Simulation summary

Task: estimate the r2SCAN result for AlNi6Ca2O14 (No. 11).
Answer: density 4.26 g/cm³, energy above competing phases 64 meV/atom, cohesive energy 4.90 eV/atom and states at Fermi level 0.18 per eV per atom

Q: What does r²SCAN+rVV10 give for SnMgTl2Te4 (No. 121)?
A: The volume is 32.7 Å³/atom.